Simulation summary

r2SCAN meta-GGA predicts that BaPt$_{2}$Zn$_{2}$ [#139] (+1.12% shear deformation between [100] and [001]) has a softest optical mode frequency at q = 0 (negative if unstable) of 63.81 cm⁻¹.

PET-MAD-S 1.6 (machine-learned potential) predicts that BaMgAg$_{2}$Zn [#44] (remark: without LO-TO splitting) has an ω$_{max}$(Γ) of 203 cm⁻¹.

WC predicts that Al$_{2}$BP$_{2}$As [#156] has a computed minimum direct band gap of 1.258 eV.

PET-OMat-S (machine-learned potential) gives Sr$_{2}$CaAu [#38] a bulk modulus B$_{0}$ of 20 GPa.

DFT (PBEsol) gives CoSn2 [I4/mcm] (-1.2% uniaxial strain along [100]) a density of states within about 0.2 eV of the Fermi energy of 0.484 states/eV per atom, an energy difference ΔE with respect to the unstrained lattice of 1.648 meV atom⁻¹ and a uniaxial stress (+ tensile, − compressive) of -2.415 GPa.

HSE06 hybrid DFT predicts that LuAu$_{5}$ [#216] (remark: without LO-TO splitting) has an ω$_{max}$(Γ) of 232 cm⁻¹.

MACE-MPA-0 (machine-learned potential) gives YCo2Ge2 [I4/mmm] (+1.5% biaxial strain in the (001) plane) an energy difference ΔE with respect to the unstrained lattice of 4.130 meV atom⁻¹ and an avg. in-plane stress (+ = tension) of 2.746 GPa.

G0W0+BSE predicts that SrBi$_{2}$TiO$_{6}$ [#146] (external pressure of 4 GPa) has an E$_{B}$ of the lowest-lying direct exciton of 0.455 eV, a spectral position of the lowest-energy bright exciton of 3.764 eV and a refractive index n at 589 nm with electron-hole interaction of 2.667.

HSE06 hybrid DFT predicts that Zn$_{6}$S$_{5}$Te [#8] (+2% [010] uniaxial strain, lateral dimensions fixed) has a computed band-gap energy of 1.9 eV.

r2SCAN+rVV10 predicts that Cu$_{2}$CdSnS$_{2}$Se$_{2}$ [#5] (under biaxial strain of +0.75% in the (001) plane) has a volume of 23 Å3/atom.

PBEsol+D3(BJ) gives LaFBr$_{2}$ [#194] (-1.5% [11-20] uniaxial strain) (remark: doubtful: it relaxed to a cell whose proportions differ from the given one's by over 8%; without LO-TO splitting) an ω$_{max}$(Γ) of 363 cm⁻¹.

DFT-LDA gives Y2ZnIn [I4/mmm] a computed band-gap energy of 0.0 eV.